Calculated properties

DFT (r2SCAN) run on YRhP [I41md] finished: mean Bader effective charge Q_B of Y = 1.82 e, mean Bader effective charge Q_B of Rh = -0.90 e, mean Bader effective charge Q_B of P = -0.92 e
DFT (r2SCAN) run on Au3SiBi [Imma] finished: CIELAB lightness = 83, a* = -2, b* = 1, C* value in CIELAB color space = 2
GW (G0W0 from r2SCAN) run on PdRb2F6 [Fm-3m] finished: calculated bandgap = 6.64 eV
hybrid DFT (HSE06) run on Sr2GeS4 [Ama2] finished: calculated E_g (direct) = 3.75 eV, calculated band gap including spin-orbit coupling = 3.75 eV
r2SCAN shifted to the HSE06 gap run on V6Ca10O25 [P-3] finished: refractive index in the long-wavelength limit = 1.93, ε_∞ = 3.74, n at 589 nm = 1.98, long-wavelength birefringence = 0.022, optical anisotropy Δn (589 nm) = 0.024, constringence = 29
DFT (r2SCAN) run on Cs2EuP4O12 [I-4] finished: effective mass of electrons = 0.52 m0
DFT (r2SCAN) run on Pt2Ir2Rh [C2/m] finished: Rh-4d N(E_F) per eV per Rh atom = 1.36, Ir-5d N(E_F) per eV per Ir atom = 1.14, Pt-5d N(E_F) per eV per Pt atom = 0.90
r2SCAN+U run on RhNiCa2O6 [P2_1/c] finished: effective mass of electrons = 4.20 m0
DFT (r2SCAN) run on Ni2ScGe [Cmcm] finished: ρλ along the worst axis = 34.1 ×10⁻¹⁶ Ω m²
r2SCAN+U run on Ba4U3O10 [C2] finished: magnetic moment per atom = 0.35 μB per atom
DFT (r2SCAN) run on Ga2In2AgMg5 [P4/mbm] finished: CIELAB lightness = 92, a* = -1, b* = 4, C* value in CIELAB color space = 4
DFT (r2SCAN) run on Ru4VNb5 [P4/mmm] finished: Nb 4d orbital occupancy per atom = 4.1, niobium 4d band centre (filled states only, Fermi level at zero) = -3.09 eV, V 3d orbital occupancy per atom = 3.9, vanadium 3d band centre (filled states only, Fermi level at zero) = -1.46 eV, Ru 4d orbital occupancy per atom = 7.3, ruthenium 4d band centre (filled states only, Fermi level at zero) = -3.46 eV
hybrid DFT (HSE06) run on CeBr2Cl2 [P2/c] finished: calculated bandgap = 2.18 eV
DFT (r2SCAN) run on AuCuSb [P4/nmm] finished: interband ε_2 at 3 eV = 11, interband ε_2 at 5 eV = 5.2
DFT (r2SCAN) run on Zr3Pd7 [C2/m] finished: D(E_F) = 0.51 per eV per atom
DFT (r2SCAN) run on In2Ag9Mg [P4/mmm] finished: interband ε_2 at 0.5 eV = 97, interband ε_2 at 0.75 eV = 33, interband ε_2 at 1 eV = 14, interband ε_2 at 1.25 eV = 9.9, interband ε_2 at 1.5 eV = 8.9, interband ε_2 at 2 eV = 4.9
DFT (r2SCAN) run on beta-quartz GeO2 [P6_222] finished: abs(C_Q) for O = 8.72 MHz, position of the highest-frequency peak in the oxygen NQR spectrum = 2.59 MHz
DFT (r2SCAN) run on Ga2Ni3Ca2 [C2/m] finished: CIELAB lightness = 76, a* = 3, b* = 7, C* value in CIELAB color space = 7
r2SCAN+rVV10 run on Bi6Sc5Ca [C2/m] finished: shortest Sc–Bi bond length = 2.94 Å, shortest Ca–Bi bond length = 3.11 Å
DFT (r2SCAN) run on Ru2CoMn3As3 [Amm2] (remark: metallic, and in good metals electrons carry most of the heat) finished: B/G = 2.31, longitudinal wave velocity = 5.32 km s⁻¹, v_t = 2.79 km s⁻¹, average sound velocity = 3.12 km s⁻¹, T_Debye = 384 K, minimum lattice contribution to the thermal conductivity = 1.0 W/(m K)
r2SCAN+SOC run on CuYTe2 [P-42_1m] finished: spin splitting ΔE_VB = 0.00 meV, valence-band linear Rashba/Dresselhaus spin-splitting coefficient = 0.13 eV Å, conduction-electron spin splitting = 0.00 meV
DFT (r2SCAN) run on Ga2CuNi2 [P4/mbm] finished: D(E_F) = 0.41 per eV per atom
DFT (r2SCAN) run on La6RhPd5 [Immm] finished: average volume of lanthanum atoms by Bader partitioning = 22.0 Å³, average volume of rhodium atoms by Bader partitioning = 27.1 Å³, average volume of palladium atoms by Bader partitioning = 26.6 Å³
hybrid DFT (HSE06) run on Pu2PaBa3O9 [C2/m] finished: calculated bandgap = 0.92 eV